We ran DD-RSH-CAM, as a correction to r²SCAN+rVV10 on the (100) surface plane of tetragonal HgGa2S4 (space group I-4) (remark: about 0.4 eV less on a face of like energy) and found that its DD-RSH-CAM ionization potential is 7.73 eV and its electron affinity (EA) from the DD-RSH-CAM hybrid functional is 4.48 eV.
We ran DD-RSH-CAM, as a correction to r²SCAN on the (100) surface plane of orthorhombic RbLiO (space group Cmce) and found that its DD-RSH-CAM ionization potential is 3.12 eV and its electron affinity (EA) from the DD-RSH-CAM hybrid functional is -2.41 eV.
We ran DD-RSH-CAM, as a correction to r²SCAN+rVV10 on the (2-1-16) surface plane of rhombohedral TlGaF6 (space group R-3) (remark: about 0.7 eV more on a face of like energy) and found that its DD-RSH-CAM ionization potential is 13.61 eV and its electron affinity (EA) from the DD-RSH-CAM hybrid functional is 5.29 eV.
When the (001) surface plane of monoclinic CaMoS4 (space group C2/m) is calculated with DD-RSH-CAM, as a correction to r²SCAN+rVV10, the DD-RSH-CAM ionization potential is 7.39 eV and the electron affinity (EA) from the DD-RSH-CAM hybrid functional is 4.92 eV.
When the (010) surface plane of orthorhombic Mg2CdTe3 (space group Cmc2_1) is calculated with DD-RSH-CAM, as a correction to r²SCAN+rVV10, the DD-RSH-CAM ionization potential is 6.50 eV and the electron affinity (EA) from the DD-RSH-CAM hybrid functional is 3.26 eV.
When the (0001) surface plane of trigonal Mg2Ga4O2S5Cl2 (space group P-3m1) is calculated with DD-RSH-CAM, as a correction to r²SCAN+rVV10, the DD-RSH-CAM ionization potential is 9.80 eV and the electron affinity (EA) from the DD-RSH-CAM hybrid functional is 7.42 eV.
We ran DD-RSH-CAM, as a correction to r²SCAN+rVV10 on the (001) surface plane of monoclinic Cs2Mg25H52 (space group C2/m) and found that its DD-RSH-CAM ionization potential is 3.67 eV and its electron affinity (EA) from the DD-RSH-CAM hybrid functional is -1.42 eV.
When the (101) surface plane of tetragonal HgCdGeS4 (space group I-4) is calculated with DD-RSH-CAM, as a correction to r²SCAN+rVV10, the DD-RSH-CAM ionization potential is 7.40 eV and the electron affinity (EA) from the DD-RSH-CAM hybrid functional is 4.17 eV.